1. Mo6Ni7 [R-3m, no. 166], (10-11)-oriented surface, 12.1 Å thick layer: HSE06 density of states N(E) averaged over approximately E_F ± 0.2 eV 0.751 states/eV per atom
2. NSnTi2, film with its surfaces parallel to the (11-20) planes, approximately 8 Å thick, indexed in the unit cell of the ordered structure: vdW-DF-cx density of states N(E) averaged over approximately E_F ± 0.2 eV 0.627 states/eV per atom
3. Ag2Sn [I4/mmm, no. 139]: LDA density of states N(E) averaged over approximately E_F ± 0.2 eV 0.326 states/eV per atom
4. Ti4W [P2_1/m, no. 11]: TM density of states N(E) averaged over approximately E_F ± 0.2 eV 1.355 states/eV per atom
5. Ni2YZn4, film with its surfaces parallel to the (100) planes, about 10 Å thick, orientation given in the ordered crystal's axes, with silver in place of the outermost zinc: HISS density of states N(E) averaged over approximately E_F ± 0.2 eV 0.518 states/eV per atom
6. CuFe2S3 [Pnma, no. 62], (010)-oriented surface, 4.8 Å thick layer: r2SCAN density of states N(E) averaged over approximately E_F ± 0.2 eV 0.586 states/eV per atom
7. AlPd4 [P2_13, no. 198], (001)-oriented surface, 6.6 Å thick layer: MS-B86bl density of states N(E) averaged over approximately E_F ± 0.2 eV 0.670 states/eV per atom
8. Ir2NbTiY [I-4m2, no. 119], (100)-oriented surface, 8.6 Å thick layer: r2SCAN density of states N(E) averaged over approximately E_F ± 0.2 eV 0.971 states/eV per atom
9. Au5ScY4 [P4/mmm, no. 123], (110)-oriented surface, 4.9 Å thick layer: HISS density of states N(E) averaged over approximately E_F ± 0.2 eV 0.757 states/eV per atom
10. MnN [I4/m]: PBEsol density of states N(E) averaged over approximately E_F ± 0.2 eV 0.755 states/eV per atom
11. CoTi [Pnma, no. 62], (100)-oriented surface, 13.0 Å thick layer: TASK density of states N(E) averaged over approximately E_F ± 0.2 eV 0.716 states/eV per atom
12. LaCoPO (lanthanum cobalt oxyphosphide), film with its surfaces parallel to the (100) planes, around 10 angstroms thick, outermost lanthanum swapped out for lutetium: HSE06 (remark: doubtful) density of states N(E) averaged over approximately E_F ± 0.2 eV 0.175 states/eV per atom